First-principles data

The (110) surface of Mg3TiNi4 (P4/mmm) (10.5 Å film) was studied in HSE06 hybrid DFT, where its density of states within about 0.2 eV of the Fermi level equals 0.446 states/eV per atom.

Within MVS, the (101) surface of Pt4PdZn5 (P4/mmm) (11.2 Å film) is found to have a density of states within about 0.2 eV of the Fermi level of 0.276 states/eV per atom.

the CoFe$_{5}$Mn$_{2}$(11$\bar{2}$0) surface (R3m, rhombohedral) (6.0 Å thick film) was studied in PET-OMat-S (machine-learned potential), where its surface energy equals 2.62 J/m².

Within DFT (PBEsol), HfNi$_{2}$Te$_{3}$ (C2/m, monoclinic) is found to have an energy of formation of -0.46 eV per atom.

Within r2SCAN meta-GGA, S$_{3}$SeSnZr (C2/m, monoclinic) is found to have a calculated widest gap near the Fermi level of 0.315 eV and a calculated gap between filled and empty levels of 0.315 eV.

Within PET-OMat-S (machine-learned potential), Fe2Al (I4/mmm) is found to have a bulk modulus of 118 GPa.

Within r2SCAN meta-GGA, the AlMoTi$_{2}$(110) surface (P4/mmm, tetragonal) (6.8 Å thick film) is found to have a surface energy of 2.26 J/m².

The P$_\text{Te}$ defect (site 3 of 4) in BiTe$_{2}$ (C2/m, monoclinic) (sublattice concentration 1/24) was studied in PET-OMAD-S+D3(BJ) (machine-learned potential), where its substitution energy equals 0.58 eV.

Within HSE06 hybrid DFT, Sc substituting for In in Pd5InSe (P4/mmm) (1 in 4) is found to have a density of states within about 0.4 eV of the Fermi level of 0.301 states/eV per atom.

Al$_{3}$GaHg$_{2}$Se$_{4}$ (Cm, monoclinic) was studied in PET-MAD-S 1.6 (machine-learned potential), where its transverse speed of sound in a polycrystal equals 1.408 km/s and its elastic Debye temperature equals 153.9 K.

Within SevenNet-l3i5 (machine-learned potential), the V$_\text{Cu}^{0}$ defect (5-fold site) in As$_{4}$Ba$_{2}$Cu$_{3}$Mg (P$\bar{4}$m2, tetragonal) (30-atom host supercell, chemical potentials taken from the elemental phases) is found to have a defect formation energy of 0.38 eV.

Within r2SCAN meta-GGA, the Bi$_\text{Ti}$ defect (5-fold site) in O$_{2}$Ti-B (sublattice concentration 1/12) is found to have a net spin moment of the cell of 1 μB and a largest spin moment on one atom of 0.137 μB.